Compound	Symmetry	System	Theory	Remark	Result
K₂CdSb(SH)S₃	P1̄	(001) slab, top layer K, then Sb, from the bulk band edges	HSE	-	electron affinity 1.41 eV
Ga₂TeS₄	I4/m	Cl_S, growth conditions giving the lowest defect formation energy	r2SCAN+rVV10 with HSE06 band edges	further charges may be stable	formation energy with Fermi level in mid gap 1.30 eV
beta-MoB2	R-3m	dilute Cu solute	r²SCAN	it replaces Mo; with a chemical potential of -1.35 eV for the replaced atom	heat of solution from its element 1.11 eV
LiErGe	P6̄2m	(112̄1) slab, top layer half a plane of Li, then 2 Ge	r²SCAN	-	work function 3.42 eV
Sr₃ScP₃	P2₁/c	O_P, Wyckoff 4e, x = 0.38, y = 0.08, z = 0.66	r2SCAN+rVV10 with HSE06 band edges	-	zero phonon line (hole capture at charge 0) 1.94 eV; relaxation energy (hole capture at charge 0) 0.55 eV; mean phonon energy (hole capture at charge 0) 30 meV; lower bound on the Huang Rhys factor (hole capture at charge 0) 18.5; classical barrier to nonradiative capture (hole capture at charge 0) 0.87 eV; emission peak if radiative (hole capture at charge 0) 1.39 eV
TbTaO₄	C2/c	V_O, Wyckoff site 8f, x = 0.24, y = 0.47, z = 0.21	r2SCAN with HSE06 band edges	-	zero phonon line (hole capture at charge +1) 3.42 eV; relaxation energy (hole capture at charge +1) 1.36 eV; mean phonon energy (hole capture at charge +1) 45 meV; lower bound on the Huang Rhys factor (hole capture at charge +1) 30.6; classical barrier to nonradiative capture (hole capture at charge +1) 0.78 eV; emission peak if radiative (hole capture at charge +1) 2.06 eV
polar orthorhombic HfO₂	-	V_O-mediated F_O diffusion, q = +3	HSE	The guest and the vacancy have formal charges of one sign, so they may repel, and be kept together only by the definition; this method missed its lab check	migration barrier (along [0 0 1]) 0.57 eV
CaGa₂O₄	Pna2₁	Ca_Ga, Wyckoff position 4a (0.15, 0.24, 0.35)	r2SCAN with HSE06 band edges	-	transition level above valence band (+3/+2) 0.94 eV; transition level below conduction band (+3/+2) 3.94 eV; transition level above valence band (0/-1) 1.82 eV; transition level below conduction band (0/-1) 3.05 eV
AlP0.969N0.031	F-43m	random alloy	r²SCAN	-	volume 20.1 Å³ per atom
Ba₂ZnBi₂	Ibam	V_Zn	HSE	-	transition level above valence band (0/-1) 0.01 eV; transition level below conduction band (0/-1) 0.54 eV; transition level above valence band (-1/-2) 0.04 eV; transition level below conduction band (-1/-2) 0.51 eV
Zr(C₂O₄)(OH)₂	C2/c	(110) slab, top layer O, then CH	r²SCAN	-	outer atoms move out from slab middle (O) 0.01 Å
yavapaiite-type BaHf(PO₄)₂	-	(001) slab, top layer half a plane of Ba, then O	r²SCAN	-	surface energy 0.72 J/m²
Ag2InAlSe4	I-4	Se vacancy	DD-RSH-CAM	-	transition level above valence band (+2/0) 0.94 eV; transition level below conduction band (+2/0) 1.17 eV; transition level above valence band (0/-1) 1.99 eV; transition level below conduction band (0/-1) 0.11 eV
γ-Si₃N₄	-	P_N	DD-RSH-CAM	further charges may be stable	transition level above valence band (+4/+1) 1.64 eV; transition level below conduction band (+4/+1) 3.75 eV; transition level above valence band (+1/0) 1.98 eV; transition level below conduction band (+1/0) 3.41 eV; transition level above valence band (0/-1) 4.84 eV; transition level below conduction band (0/-1) 0.56 eV
CaF₂	Fm3̄m	V_Ca-V_Ca pair	r²SCAN	v_Ca–v_Ca(-3) may not be converged	binding energy (positive if they attract) (v_Ca(-2) + v_Ca(-1) → v_Ca–v_Ca(-3)) -0.50 eV
Cu₂Cd₀.₂Zn₀.₈GeTe₄	I4̄2m	statistically disordered mixed crystal	r2SCAN+rVV10	-	mean nearest neighbour distances (Cd–Te) 2.81 Å; mean nearest neighbour distances (Zn–Te) 2.66 Å